Task: estimate the HSE result for Ac4O4BrCl3 (I4mm) (remark: doubtful: it includes the strain energy of another functional's geometry).
Answer: ΔH_mix relative to AcOBr (P4/nmm) and AcOCl (P4/nmm) 5.041 meV/atom